Calculated properties

Formula & Symmetry & Method & Result \\
\hline
ordered AlP$_{0.25}$As$_{0.5}$Sb$_{0.25}$ & R3m, no. 160 & r²SCAN & lowest q = 0 optical phonon frequency ν$_{opt}$ (minus sign if imaginary) 52.87 1/cm; mean phonon thermal conductivity κ$_{ph}$ at a temperature of 300 K 36.09 W/m·K; lattice thermal conductivity perpendicular to the c axis at 300 K 43.48 W/m·K; κ$_l$,avg (300 K, no isotope scattering) 36.45 W/m·K \\
VW$_2$ & I4/mmm, no. 139 & HSE06 & N(E) within ~0.2 eV of E$_F$ 0.405 states/eV per atom; average Fermi velocity 7.539 10⁵ m/s \\